First-principles data

Nb5B2As in Fmmm, neutral missing boron atom, calculated in a cell of 32 atoms | r2SCAN meta-GGA | density of states within about 0.4 eV of the Fermi energy 0.378 states/eV per atom
Ru2SrSiP in I4mm, cobalt dopant on a ruthenium site, 1/10 substitution | HSEsol | density of states within about 0.4 eV of the Fermi energy 0.295 states/eV per atom
RhNiF6 in R-3, (10-10) facet, 5.7-Å-thick slab | GGA-PBEsol | net spin moment 0.4 μ_B/atom
ordered LaGa0.8Al0.2 in P4/mmm | GGA-PBEsol | volume per atom 26 A^3/atom
InKP in P-1 | HSE06 hybrid DFT (remark: doubtful) | electron effective mass 0.38 m_e
Rh2Zn4GeSi in P-6m2, neutral Rh vacancy (next to 3 Ge and 8 Zn), 32-atom cell | r2SCAN meta-GGA | average nearest-neighbor outward relaxation at the defect site -0.066 Å | maximum change in position of a host atom 0.238 Å
Pb2AsI in R3m, neutral missing iodine atom, calculated in a cell of 28 atoms | r2SCAN meta-GGA | density of states within about 0.4 eV of the Fermi energy 0.169 states/eV per atom
Cu2CeLa3O8 in Amm2 | MACE-MPA-0 (machine-learned potential) | transverse acoustic velocity v_T in polycrystalline form 2.838 km s⁻¹ | θ_D from elastic constants 391.0 K
Ir2Sc4Si in R-3m, (0001) facet, 14.6-Å-thick slab | HSE06 hybrid DFT | density of states within about 0.2 eV of the Fermi energy 0.454 states/eV per atom
AgHS in Aem2, ultrathin sheet, 2-layer stack | G0W0+BSE | E_b^exc of the direct-exciton ground state 0.635 eV | E_opt (first bright exciton) 2.952 eV
HfAsO4F in C2/m, N substituting for O (site 1 of 3), 1 in 16 | HSE06 hybrid DFT | calculated maximum bandgap in the neighbourhood of the Fermi energy 2.851 eV | calculated energy of the lowest unoccupied state relative to the highest occupied state 2.851 eV | total magnetization of the cell 1 Bohr magnetons | maximum spin magnetic moment on a single atom 0.642 Bohr magnetons
Al3Hf12Mg in P4/mmm, neutral antisite aluminum on the hafnium sublattice (site 2 of 5), 32-atom supercell, elemental reference states | GGA-PBEsol | ΔE_f -0.3 eV
VMoS4 in C2/m, ultrathin sheet, 2-layer stack | optB88-vdW | calculated electronic band gap 0.0 eV
CuAu2Ta in P4/mmm, (110) facet, 6.2-Å-thick slab | r2SCAN meta-GGA | average nearest-neighbour interatomic distance 2.686 Å | film thickness (nucleus to nucleus) 4.191 Å | separation of the closest pair of atoms 2.627 Å
PdNiCo2 in Pmm2 | PBEsol+DMFT | largest persistent d-electron local moment in the paramagnet 1.262 Bohr magnetons | instantaneous d-shell moment (maximum over sites) 1.767 Bohr magnetons | mass enhancement m*/m 2.965
Sn3Pd12Sc in P4/mmm, neutral missing tin atom (site 1 of 2), 32-atom supercell, elemental reference states | GGA-PBEsol | ΔE_f 3.9 eV
Y2Mg6Ca in P-31m, neutral missing calcium atom, 54-atom supercell, elemental reference states | PET-MAD-S 1.6 (machine-learned potential) | ΔE_f 1.3 eV
CsCl-type AlIr, bismuth dopant on an aluminum site, 1/16 substitution | GGA-PBEsol | density of states within about 0.4 eV of the Fermi energy 0.518 states/eV per atom
ordered Ta0.75Nb0.25B in Pm-3m | PET-OMat-S (machine-learned potential) | volume per atom 12 A^3/atom
BiRhS2 in R-3m, manganese dopant on a rhodium site, 14.3% Mn doping | PBEsol+DMFT | largest persistent d-electron local moment in the paramagnet 4.021 Bohr magnetons | instantaneous d-shell moment (maximum over sites) 4.133 Bohr magnetons
ordered CaMg1.5Zn0.5 in R-3m, neutral missing magnesium atom, 24-atom supercell, elemental reference states | HSE06 hybrid DFT (remark: doubtful: it includes the strain energy of another functional's geometry) | ΔE_f 0.9 eV
Ba2Se3 in P-1, (001) facet, 13.0-Å-thick slab | HSE06 hybrid DFT | calculated direct band gap 2.818 eV
MoNi2Ge3 in Pmc2_1 | GGA-PBEsol | density of states within about 0.4 eV of the Fermi energy 0.315 states/eV per atom
ScAuZnIn in F-43m, Hg substituting for Zn, 1 in 8 | HSE06 hybrid DFT (remark: doubtful: it includes the strain energy of another functional's geometry) | substitutional energy 0.1 eV
TlRbI2 in R3m, (11-20) facet, 9.8-Å-thick slab | r2SCAN meta-GGA | calculated direct band gap 3.460 eV
RuNi5 in Pmmn, (010) surface, 11.2 Å film | r2SCAN meta-GGA | net spin moment 0.9 μ_B/atom
Rh3Zr3Hf2 in Immm | PET-MAD-S 1.6 (machine-learned potential) | enthalpy of formation -0.6 eV atom⁻¹
Al2AuTi3 in Cmmm, (100) facet, 7.8-Å-thick slab | SCAN+rVV10 | work function φ 4.2 eV
PdSrSi3 in I4mm, arsenic dopant on a silicon site (5-fold site), 1/27 substitution | HSE06 hybrid DFT | density of states within about 0.4 eV of the Fermi energy 0.277 states/eV per atom
YbBr2 in Pbca | HSE06 hybrid DFT (remark: doubtful: two programs disagree under PBEsol) | calculated maximum bandgap in the neighbourhood of the Fermi energy 3.142 eV | calculated energy of the lowest unoccupied state relative to the highest occupied state 3.142 eV
Al12RhRu in Amm2, neutral missing aluminum atom (next to 9 Al, 1 Rh and 1 Ru), 28-atom supercell, elemental reference states | BEEF-vdW (remark: doubtful: it includes the strain energy of another functional's geometry) | ΔE_f 0.6 eV
Fe2C, (010) surface slab, ~10 Å thick, outermost Fe replaced by Ni | GGA-PBEsol | density of states within about 0.2 eV of the Fermi energy 0.887 states/eV per atom | near-E_F spin polarization -30.22 % | maximum spin magnetic moment on a single atom 2.048 Bohr magnetons